a free-standing (111) film of 5 cation layers cut from cubic (Fm-3m) HfO2, at +1.5% biaxial strain, bare, held to its symmetry; one-shot HSE06 on r2SCAN+rVV10 orbitals and geometries (remark: not checked against measurements; keeps its phase only while its symmetry is held); surface formation energy (mean of both faces, relative to the equally strained crystal): 1.12 J/m^2; energy relative to the unstrained bulk monoclinic (P21/c) phase: 570.3 meV per cation
a free-standing (100) film of 5 cation layers cut from rutile (P42/mnm) TiO2, bare; r2SCAN+rVV10 (remark: not checked against measurements); surface formation energy (mean of both faces): 1.19 J/m^2; magnitude of the vacuum potential step across the slab: 0.00 eV
free-standing (01-11) film of 6 cation layers cut from hexagonal (P-3m1) La2O3, Miller indices referred to a 3.9 × 3.9 × 6.1 Å cell, 2×1 surface cell, 3 H2O adsorbed per 55 Å² cell on each surface; PBEsol on r2SCAN+rVV10 geometries (remark: the same calculation in r2SCAN+rVV10 missed its lab check); surface formation energy (mean of both faces, relative to the crystal and free H2O at 0 K): -0.36 J/m^2; binding energy per adsorbed H2O relative to the pristine film (negative for favorable binding): -1.227 eV
freestanding (010)-oriented ZrO2 thin film 6 cation layers thick, cut from the ferroelectric orthorhombic Pca2_1 phase, polar axis ∥ c, uncapped, with in-plane lattice relaxation, areas quoted as cut; HSE06 on r2SCAN+rVV10 geometries (remark: not checked against measurements); surface formation energy (mean of both faces): 1.72 J/m^2; ΔE vs. bulk monoclinic (P21/c): 543.6 meV per cation; total energy of the corresponding bulk phase relative to the bulk m-phase (P21/c): 62.7 meV per cation; magnitude of the vacuum potential step across the slab: 0.00 eV
β-Ga2O3(100) slab in vacuum (6 cation layers, bulk space group C2/m), indexed on a 12.2 × 3.0 × 5.8 Å cell, 2×1 cell, with 2 × (O replaced by NH) on each face per 35 Å² cell; PBEsol on r2SCAN+rVV10 geometries (remark: not checked against measurements); surface formation energy (mean of both faces, relative to the crystal and free NH3 and H2O at 0 K): 0.85 J/m^2; energy relative to the bulk β (C2/m) phase and free NH3 and H2O at 0 K: 156.9 meV per cation; energy per O-to-NH exchange on the clean film by reaction with NH3 and loss of H2O (products minus reactants): 0.291 eV
(10-10) slab in vacuum with 2 cation layers cleaved from bulk wurtzite AlN (space group P6_3mc), nothing adsorbed on either face; one-shot HSE06 on r2SCAN+rVV10 orbitals and geometries (remark: not checked against measurements; it may have no barrier to the lower form; only metastable); surface formation energy (mean of both faces): 2.19 J/m^2; ΔE vs. bulk WZ (P63mc): 1056.0 meV per cation
a free-standing (100) film of 6 cation layers cut from polar orthorhombic (Pca21) Hf0.5Zr0.5O2, polar axis c, Hf and Zr in alternate planes, bare; HSE06 on r2SCAN+rVV10 geometries (remark: not checked against measurements); surface formation energy (mean of both faces): 1.45 J/m^2; ΔE vs. bulk monoclinic (P21/c): 450.8 meV per cation; total energy of the corresponding bulk phase relative to the bulk m-phase (P21/c): 66.5 meV per cation; vacuum level difference between the polar faces (positive minus negative): -0.20 eV
diplatinum silicide (Pt2Si) (I4/mmm), (211) slab, outer planes as cut: Pt/Si/Pt/Pt at depths of 0.0/0.4/0.8/1.7 Å, axes: 4.0 × 4.0 × 6.0 Å; RPBE//rev-vdW-DF2 (remark: not checked against measurements); surface formation energy: 1.52 J/m^2
cobalt disilicide (CoSi2) (Fm-3m), (331) slab, outer planes as cut: Co/Si/Si/Co at depths of 0.0/0.3/0.9/1.2 Å; rev-vdW-DF2 (remark: not checked against measurements); surface formation energy (at mid-range chemical potentials): 2.41 J/m^2; surface formation energy (Si-poor limit): 2.37 J/m^2; surface formation energy (Si-rich limit): 2.46 J/m^2
nickel disilicide (NiSi2), (223) slab, CaF2 type, unreconstructed, vicinal of (111), intact Si-Ni-Si terrace layer, 3rd lowest-energy edge (PBEsol, midpoint μ), min. CN = 4 at Ni, ΔN_Si = −1 per period vs. bulk + terraces; r2SCAN+rVV10 on rescaled PBEsol geometries (remark: not checked against measurements); surface formation energy (chemical potentials midway between the pure elements' limits): 1.61 J/m^2
platinum monosilicide (PtSi) (Pnma), (101) slab, outer planes as cut: Si/Si/Pt/Pt at depths of 0.0/0.7/0.8/0.9 Å, axes: 5.7 × 3.6 × 6.0 Å; rev-vdW-DF2 (remark: not checked against measurements); surface formation energy: 1.50 J/m^2